Simulation summary

Calculations on the reaction O-H* + HfCl4 → O-HfCl3* + HCl at a full inhibitor layer of benzotriazole (bound by benzotriazole + OH* → C6H4N3* + H2O; 4.2 per nm²), less one molecule per cell, on amorphous HfO2 surface bearing 6.7 OH groups per nm² (surface cell area 1.19 nm²) with r2SCAN+rVV10 (remark: an unconfirmed saddle; one patch of a glass that a learned potential made) yield a H–Cl distance between the reacting atoms in the transition state of 1.37 Å, a Hf–O distance between the reacting atoms in the transition state of 1.97 Å, an O–H distance between the reacting atoms in the transition state of 1.55 Å and a Hf–Cl distance between the reacting atoms in the transition state of 2.68 Å.
Calculations on the reaction O-H* + MoCl5 → O-MoCl4* + HCl at a full inhibitor layer of benzoic acid (bound by PhCOOH + OH* → C7H5O2* + H2O; 4.5 per nm²), less one molecule per cell, on amorphous Al2O3 with 7.2 OH per nm² (1.11 nm² cell) with r2SCAN+rVV10 (remark: an unconfirmed saddle; one patch of a glass that a learned potential made; other bonds change too; the slab has a lower form) yield a H–Cl distance between the reacting atoms in the transition state of 1.48 Å, a Mo–O distance between the reacting atoms in the transition state of 1.85 Å, an O–H distance between the reacting atoms in the transition state of 1.33 Å and a Mo–Cl distance between the reacting atoms in the transition state of 2.69 Å.
Calculations on the reaction [C8H17O3P]H* + HfCl4 → [C8H17O3P]HfCl3* + HCl at a full inhibitor layer of octylphosphonic acid (bound by OctPO3H2 → PC8H18O3* + ½ H2; 5.4 per nm²), less one molecule per cell, on clean Cu(111) (surface cell area 1.48 nm²) with r2SCAN+rVV10 (remark: the reference layer relaxed to a lower form) yield a H–Cl distance between the reacting atoms in the transition state of 1.33 Å, a Hf–O distance between the reacting atoms in the transition state of 2.12 Å, an O–H distance between the reacting atoms in the transition state of 1.76 Å and a Hf–Cl distance between the reacting atoms in the transition state of 2.85 Å.
With r2SCAN+rVV10, we obtain for the reaction O-H* + MoCl5 → O-MoCl4* + HCl at a full inhibitor layer of (dimethylamino)dimethyl(3,3,3-trifluoropropyl)silane (bound by SiMe2(C2H4CF3)(NMe2) + H* → SiC5H10F3* + C2H7N; 2.1 per nm²) on amorphous SiO2 surface bearing 4.1 OH groups per nm² (surface cell area 1.45 nm²) (remark: an unconfirmed saddle; one patch of a glass that a learned potential made; the slab has a lower form) a H–Cl distance between the reacting atoms in the transition state of 1.44 Å, a Mo–O distance between the reacting atoms in the transition state of 1.93 Å, a shortest of the 3 reacting O–H distances at the transition state of 0.99 Å, a transition-state O···H separation, maximum of 3 reacting pairs of 1.63 Å and a Mo–Cl distance between the reacting atoms in the transition state of 2.65 Å.
With r2SCAN+rVV10, we obtain for the reaction O-H* + MoO2Cl2 → O-MoO2Cl* + HCl at a full inhibitor layer of 3-hexyne (bound by hexyne + H* → C6H11*; 2.8 per nm²) on wurtzite CoO(0001) with 5.7 bridging OH per nm² (a model of cobalt's native oxide) (1.40 nm² cell) (remark: an unconfirmed saddle) a H–Cl distance between the reacting atoms in the transition state of 2.73 Å, a Mo–O distance between the reacting atoms in the transition state of 2.58 Å, an O–H distance between the reacting atoms in the transition state of 0.97 Å and a Mo–Cl distance between the reacting atoms in the transition state of 2.39 Å.
With r2SCAN+rVV10, we obtain for the reaction [C8H17O3P]H* + MoCl5 → [C8H17O3P]MoCl4* + HCl at a full inhibitor layer of octylphosphonic acid (bound by OctPO3H2 → PC8H18O3* + ½ H2; 5.0 per nm²), less one molecule per cell, on bare TiN(100) (1.78 nm² cell) (remark: an unconfirmed saddle) a H–Cl distance between the reacting atoms in the transition state of 1.56 Å, a Mo–O distance between the reacting atoms in the transition state of 2.38 Å, an O–H distance between the reacting atoms in the transition state of 1.16 Å and a Mo–Cl distance between the reacting atoms in the transition state of 3.16 Å.
With r2SCAN+rVV10, we obtain for the reaction [C4H8O]H* + MoCl5 → [C4H8O]MoCl4* + HCl at a full inhibitor layer of butanal (bound by butanal + H* → C4H9O*; 3.0 per nm²), less one molecule per cell, on hydroxylated m-ZrO2(-111) surface (4.5 bridging OH/nm²) (surface cell area 1.33 nm²) (remark: other bonds change too) a H–Cl distance between the reacting atoms in the transition state of 1.93 Å, a Mo–O distance between the reacting atoms in the transition state of 1.88 Å, an O–H distance between the reacting atoms in the transition state of 1.03 Å and a Mo–Cl distance between the reacting atoms in the transition state of 4.03 Å.